First-principles data

Q: What does r2SCAN meta-GGA give for a neutral Pt vacancy (site 2 of 5) in Mg3WPt12 (space group P4/mmm) (32-atom cell, from the pure elements)?
A: The defect formation energy is 1.58 eV.

Q: What does HSE06 hybrid DFT give for a neutral Pd vacancy in BaLaPd2Sb2 (space group P-3m1) (24-atom cell, from the pure elements) (remark: doubtful: it includes the strain energy of another functional's geometry)?
A: The defect formation energy is 1.54 eV.

Q: What does r2SCAN meta-GGA give for a Ti_Mo[0] center in Mo₃NbTi₄C₄ (space group R3m) (24-atom cell, from the pure elements)?
A: The defect formation energy is -1.09 eV.

Task: estimate the r2SCAN meta-GGA result for a Fe_Al[0] center in Al₂Fe₆B (space group P-62m) (27-atom cell, from the pure elements).
Answer: defect formation energy 1.09 eV

Task: estimate the r2SCAN+D3(BJ)-ATM result for a V_Hf[0] center in HfSbSe₄ (space group C2/m) (36-atom cell, from the pure elements) (remark: doubtful: it includes the strain energy of another functional's geometry).
Answer: defect formation energy 7.59 eV

Task: estimate the DFT (PBEsol) result for a neutral Sn vacancy (site 1 of 3) in SnSi3 (space group P3m1) (36-atom cell, Si-rich).
Answer: defect formation energy 2.45 eV

Q: What does SevenNet-l3i5 (machine-learned potential) give for a V_Sn[0] center in Sn₂Pd₄ScMg (space group R-3m) (32-atom cell, from the pure elements)?
A: The defect formation energy is 1.76 eV.

Q: What does DFT (PBEsol) give for a neutral Hf-on-Pb antisite in Sc2PbHfO6 (space group R3) (40-atom cell, from the pure elements)?
A: The defect formation energy is -1.37 eV.

Q: What does DFT-LDA give for a V_Cs[0] center in SnCsFBr₂ (space group P-1) (30-atom cell, from the pure elements) (remark: doubtful: it includes the strain energy of another functional's geometry)?
A: The defect formation energy is 4.61 eV.

Q: What does r2SCAN meta-GGA give for a V_Mo[0] center (next to 11 Al and 1 Ti) in Al₈Mo₂Ti (space group Cm) (33-atom cell, from the pure elements)?
A: The defect formation energy is 2.09 eV.

Q: What does HSE06 hybrid DFT give for a neutral S vacancy (site 2 of 3) in Hg2Zn2S3Se (space group Pm) (32-atom cell, from the pure elements) (remark: doubtful: it includes the strain energy of another functional's geometry)?
A: The defect formation energy is 2.24 eV.

Task: estimate the r2SCAN+SOC result for a neutral Sc-on-Rh antisite in ScNbRuRh (space group F-43m) (32-atom cell, from the pure elements).
Answer: defect formation energy 1.80 eV

Task: estimate the PBEsol+D3 result for a V_Hg[0] center (next to 4 Te) in Hg₃Cd₃SeTe₅ (space group P1) (24-atom cell, from the pure elements).
Answer: defect formation energy 1.52 eV

Task: estimate the PET-OMat-S (machine-learned potential) result for a V_Cu[0] center (next to 6 Ca and 3 Mg) in CuMgCa (space group P31m) (27-atom cell, from the pure elements).
Answer: defect formation energy 0.44 eV

Task: estimate the HSE06 hybrid DFT result for a P_As[0] center (site 2 of 2) in Ga₄PAs₃ (space group P-4m2) (32-atom cell, from the pure elements) (remark: doubtful: it includes the strain energy of another functional's geometry).
Answer: defect formation energy -0.10 eV

Q: What does DFT (PBEsol) give for a V_S[0] center in La₃SO₃ (space group R-3) (28-atom cell, from the pure elements)?
A: The defect formation energy is 4.91 eV.